formula; symmetry; case; theory; remark; result
PdTl2F6; P-3m1; -; BEEF-vdW; -; formation energy -1.75 eV/atom
O₄SiTi; No. 47; -; DFT (PBEsol); doubtful; "mean electronic relative permittivity 5.814; long-wavelength refractive index (mean over directions) 2.411"
C₅H₄N₂O₃S₂; No. 2; -1.2% biaxial strain in the (001) plane; r²SCAN+D3(BJ); -; calculated band gap 2.31 eV
HgPb₃SSe₃; No. 8; -; MACE-MPA-0 (machine-learned potential); without LO-TO splitting; highest zone-center phonon 216 cm-1